## N vacancy near the pseudomorphic Al0.5Ga0.5N/GaN(0001) interface, interface 2 (N-polar (000-1) GaN vs Al0.5Ga0.5N), 1.5 Å into Al0.5Ga0.5N, NN: 2 Al + 2 Ga
HSE06 results
remark: one site in one model; this method missed its lab check
isotropic HFCC (69Ga) of the atom with the largest spin population, charge state +2: 96.6 MHz